Computed values

rhombohedral ScBi₂FeO₆ (R3, No. 146), -2% biaxial strain in the (0001) plane by PBEsol+U (remark: doubtful) -> electron effective mass 2.37 electron masses
tetragonal Pb₂ZrTiO₆ (P4mm, No. 99) by r²SCAN -> density 7.822 g/cm³, mean distance to the nearest neighbour 2.035 Å, lattice constant a 5.646 Å, lattice constant c 4.326 Å, shortest distance from Pb to another atom 2.515 Å